Calculated properties

BiKSe2 [#166], p-type conduction by HSE06+SOC → thermoelectric power at 600 K and a carrier density of 1e+18 cm⁻³ 808 μV/K, thermoelectric power at 600 K and a carrier density of 1e+19 cm⁻³ 610 μV/K, thermoelectric power at 600 K and a carrier density of 1e+20 cm⁻³ 412 μV/K, thermoelectric power at 600 K and a carrier density of 1e+21 cm⁻³ 213 μV/K
Cu3AsSe4 [#121], mobile electrons by r2SCAN+SOC (remark: The undoped crystal's own electrons and holes change the coefficient by 10 μV/K or more up to 10²¹ per cm³ at 300 K, up to 10²¹ at 600 K and up to 10²¹ at 900 K, and the second set's often at heavier doping and lower temperature too. Those values, of which some even have their sign reversed, hang on the overlap, and on giving electrons and holes the same relaxation time. r2SCAN can close a real gap. HSE06 gives these bands no gap) → thermoelectric power at 600 K and a carrier density of 1e+18 cm⁻³ 35 μV/K, thermoelectric power at 600 K and a carrier density of 1e+19 cm⁻³ 35 μV/K, thermoelectric power at 600 K and a carrier density of 1e+20 cm⁻³ 34 μV/K, thermoelectric power at 600 K and a carrier density of 1e+21 cm⁻³ 10 μV/K